Computed values

Formula	Space group	Case	Theory	Remark	Result
hexagonal In3PtPdSc3	P-6	-	r²SCAN	-	V_zz(Pt) 23.8 ×10²¹ V/m²; asymmetry parameter η of the Pt EFG tensor 0.00
hexagonal CrNbGe	P-62m	-	r2SCAN + SOC	-	μ₀H_a 1.5 T
tetragonal Rh9CoV2	P4/mmm	-	r²SCAN	-	V_zz(V) -0.04 ×10²¹ V/m²; V_zz(Co) -4.28 ×10²¹ V/m²; asymmetry parameter η of the Co EFG tensor 0.27; magnitude of the Co quadrupole coupling constant 43.5 MHz; highest Co NQR frequency 9.25 MHz
TlHgSbTe3	Cmc21	-	r2SCAN+rVV10	-	asymmetry parameter η of the Tl EFG tensor 0.04; V_zz(Hg) -11.2 ×10²¹ V/m²; asymmetry parameter η of the Hg EFG tensor 0.86; magnitude of the Hg quadrupole coupling constant 104 MHz; highest Hg NQR frequency 58.3 MHz
monoclinic lithium metaarsenate	C2/c	300 K	r²SCAN	-	median heat-carrier MFP 7.9 nm; median phonon lifetime (heat-carrying modes) 2.9 ps
junction between Al0.125Ga0.875P0.625Sb0.375 and In0.875Ga0.125P grown on InP(001)	-	-	HSE06 + SOC	the electron barrier from the first layer into the second and hole barrier from the first layer into the second missed their lab checks	conduction band offset ΔE_c (positive if lower in Al0.125Ga0.875P0.625Sb0.375) -0.368 eV
orthorhombic Li2Rb3F6	Fmmm	-	r²SCAN	-	spin-wave stiffness coefficient 114 meV Å²; micromagnetic exchange stiffness 0.26 pJ/m
trigonal IrSrRbCl6	P312	-	r2SCAN+rVV10	-	V_zz(Ir) 0.049 ×10²¹ V/m²; asymmetry parameter η of the Ir EFG tensor 0.00; magnitude of the Ir quadrupole coupling constant 0.961 MHz; highest Ir NQR frequency 0.480 MHz
rhombohedral LiPbC2O6	R-3	-	r²SCAN	-	nearest-neighbour bond length d(C–O) 1.28 Å; nearest-neighbour bond length d(Li–O) 2.13 Å; nearest-neighbour bond length d(Pb–O) 2.42 Å
ceria (ceric oxide)	-	Fe_i defect	r2SCAN with HSE06 band edges	further charges may be stable	transition level (4+/3+) above E_v 1.04 eV; triple donor level (3+/2+) above E_v 1.59 eV
monoclinic In2ZnCu2S5	Cm	V_Cu defect, Wyck. 2a, frac. coords. 0.2 0 0.2	DD-RSH-CAM	-	acceptor level (0/-) above E_v 0.81 eV; acceptor level (0/-) below E_c 0.85 eV
I4/mmm TiAl3(101) on R3m GeTe(11-20)	-	-	r2SCAN+rVV10 with HSE06 band edges	this method failed a lab check: a barrier's change between two metals on one substrate	hole Schottky barrier 0.22 eV
rhombohedral Sn2Au2Ni3	R-3m	197Au Mössbauer spectroscopy	r²SCAN	-	Au Mössbauer ΔE_Q -1.05 mm/s; V_zz(Au) -9.92 ×10²¹ V/m²; asymmetry parameter η of the Au EFG tensor 0.00
monoclinic AuCuPd3	C2/c	-	r²SCAN	-	magnitude of the Au quadrupole coupling constant 69.5 MHz; highest Au NQR frequency 35.4 MHz
Ba5Cu2	C2/c	-	r²SCAN	-	V_zz(Cu) 3.42 ×10²¹ V/m²; asymmetry parameter η of the Cu EFG tensor 0.69; magnitude of the Cu quadrupole coupling constant 18.2 MHz; highest Cu NQR frequency 9.78 MHz
LaPt2Au4	I4/mmm	-	r²SCAN	-	V_zz(Pt) -13.8 ×10²¹ V/m²; asymmetry parameter η of the Pt EFG tensor 0.00